{"formula": "(10-10)-oriented AcOH surface", "sg": "R-3m, no. 166", "case": "7.2 Å film", "xc": "BEEF-vdW", "CBM depth below vacuum [eV]": 2.55}
{"formula": "WMoSTe3", "sg": "Pm, no. 6", "case": "neutral vacancy on the molybdenum sublattice (8-fold site), 24-atom cell", "xc": "rVV10", "DOS near E_F (about ±0.4 eV) [states/eV per atom]": 0.520}
{"formula": "VRuCoSi3", "sg": "R3m, no. 160", "case": "neutral interstitial hydrogen, 24-atom cell, from the pure elements", "xc": "AM05", "remark": "doubtful: it includes the strain energy of another functional's geometry", "formation enthalpy [eV]": 0.14}
{"formula": "CoTeI", "sg": "Pmmn, no. 59", "xc": "optB88-vdW", "DOS near E_F (about ±0.4 eV) [states/eV per atom]": 0.654}
{"formula": "BaCa2MgSn2O8", "sg": "P-3, no. 147", "xc": "DFT (r2SCAN)", "remark": "doubtful", "hole conductivity effective mass (directional harmonic mean) [mₑ]": 2.064}
{"formula": "ordered Sn0.5Ge0.5", "sg": "Cm, no. 8", "case": "phosphorus atom occupying a germanium lattice site (next to 2 Ge and 2 Sn), 1 in 18", "xc": "DFT (PBEsol)", "DOS near E_F (about ±0.4 eV) [states/eV per atom]": 0.155}
{"formula": "(11-20)-oriented Li2BaSrSb2 surface", "sg": "P-3m1, no. 164", "case": "4.8 Å film", "xc": "DFT (LDA)", "ionisation energy [eV]": 3.39}
{"formula": "Sc3InAl4N8", "sg": "Pm, no. 6", "case": "oxygen atom occupying a nitrogen lattice site (site 3 of 8), 6.25% O", "xc": "DD-r²SCANH", "remark": "doubtful: the moment doesn't fit the electron count, so bands are partly filled on this k-mesh", "computed widest gap in the density of states around E_F [eV]": 2.315, "computed occupied-unoccupied gap [eV]": 0.000, "total spin magnetic moment of the cell [μB]": 0.500, "largest local magnetic moment (spin contribution) [μB]": 0.146}
{"formula": "FrLi2As", "case": "(010) film, about 14 Å thick (on the ordered crystal's own axes), with Na for the outermost Li", "xc": "HSEsol", "computed energy band gap [eV]": 0.59}
{"formula": "Y3IrAl3SnGe", "sg": "P3, no. 143", "case": "neutral vacancy on the yttrium sublattice, 27-atom cell, from the pure elements", "xc": "r²SCAN+D3(BJ)", "remark": "doubtful: it includes the strain energy of another functional's geometry", "formation enthalpy [eV]": 3.32}
{"formula": "HfSnS2Te2", "sg": "P3m1", "case": "neutral Te vacancy (site 2 of 4), 36-atom cell, from the pure elements", "xc": "MS-B86bl", "remark": "doubtful: it includes the strain energy of another functional's geometry", "formation enthalpy [eV]": 2.52}
{"formula": "Ba5SSe4", "sg": "Immm", "case": "Cl substituting for Se (site 2 of 2), 1 in 20", "xc": "MACE-MPA-0 (machine-learned potential)", "energy of substitution [eV]": -0.39}
{"formula": "Co3Ni", "sg": "Pm-3m", "case": "(111) surface, 8.0 Å film", "xc": "hybrid DFT (HSE06)", "remark": "doubtful: it includes the strain energy of another functional's geometry", "E_surf [J m⁻²]": 1.60}
{"formula": "FeRu2Ir8", "sg": "Cm", "xc": "DFT (PBEsol)", "remark": "not the ground state", "net magnetic moment μ [μB/atom]": 0.19}
{"formula": "Ba2TiMnSe6", "case": "(10-10) surface slab, about 12 Å thick, with S for the outermost Se", "xc": "hybrid DFT (HSE06)", "remark": "doubtful", "computed energy band gap [eV]": 0.22}
{"formula": "Sr2AsAt", "sg": "R-3m, no. 166", "xc": "DFT (PBEsol)", "isotropic shear modulus μ (Hill approximation) [GPa]": 17.31, "VRH-averaged elastic modulus E [GPa]": 43.26, "C11 [GPa]": 57.11, "C12 [GPa]": 16.46, "C13 [GPa]": 17.86, "C33 [GPa]": 42.51}